formula & space group & case & functional & remark & result \\
\hline
moganite (SiO2) & C2/c & +3% shear strain between [010] and [001] & PBEsol & doubtful & hole effective mass (harmonic mean over directions) 2.954 m_e \\
Ba2PdS & R-3m & - & PBEsol & doubtful & hole effective mass (harmonic mean over directions) 0.396 m_e \\
Cu3TaS3Te & R3m & - & PBEsol & - & hole effective mass (harmonic mean over directions) 0.575 m_e; shear modulus (VRH average) 27.79 GPa; E_VRH 68.96 GPa; c11 76.51 GPa; c12 22.31 GPa \\
sodium hexachlorostannate (Na2SnCl6) & Fm-3m & - & WC & doubtful & hole effective mass (harmonic mean over directions) 1.257 m_e \\
C12H8AgN5O3 & C2 & at 1 GPa & r²SCAN+D3(BJ)-ATM & doubtful & hole effective mass (harmonic mean over directions) 3.972 m_e \\
PbMg2Zn2SeTe4 & Cm & - & optPBE-vdW & - & hole effective mass (harmonic mean over directions) 0.614 m_e \\
calcium titanate (CaTiO3) & P4/mbm & - & TASK & - & hole effective mass (harmonic mean over directions) 1.167 m_e; median of the energy distribution of optical transitions 7.004 eV \\
Hg3BiI3 & Pm & - & HSE12 & doubtful: the gap is so narrow that the bands may be inverted & hole effective mass (harmonic mean over directions) 0.047 m_e \\
BaSbO3 & C2/m & +2.25% uniaxial strain along [001] & HSE06 & doubtful & hole effective mass (harmonic mean over directions) 0.611 m_e \\
Li2MnCl4 & I-42m & - & LDA & doubtful & hole effective mass (harmonic mean over directions) 2.116 m_e \\
C6H7NSe3 & P2_1/m & - & r²SCAN+D3(BJ) & doubtful & hole effective mass (harmonic mean over directions) 1.175 m_e \\
C10H8Cl2CuI2N2 & P-1 & +1% uniaxial strain along [100] & r²SCAN+D3(BJ) & - & hole effective mass (harmonic mean over directions) 1.962 m_e; maximum spin magnetic moment on a single atom 0.594 Bohr magnetons; E(ε) − E(0) 0.066 meV atom⁻¹; stress along the uniaxial loading direction (positive for tension) 0.138 GPa \\
GeSiO3 & P2/c & - & r2SCAN & - & hole effective mass (harmonic mean over directions) 4.177 m_e; shear modulus (VRH average) 33.89 GPa; E_VRH 82.08 GPa; ν (Hill average) 0.211; longitudinal sound velocity vl (polycrystalline) 5.153 km/s \\
As2S2Se & R-3m & on the lattice of Sc2S2Se & rev-vdW-DF2 & - & hole effective mass (harmonic mean over directions) 0.465 m_e; shear modulus (VRH average) 23.49 GPa; E_VRH 56.15 GPa; c11 99.27 GPa; c12 25.50 GPa \\
GeP2O6F2 & P-3 & - & optPBE-vdW & doubtful & hole effective mass (harmonic mean over directions) 3.113 m_e \\
Ag3SO4F & P-43m & -3.6% biaxial strain in the (001) plane & HLE17 & - & hole effective mass (harmonic mean over directions) 1.560 m_e \\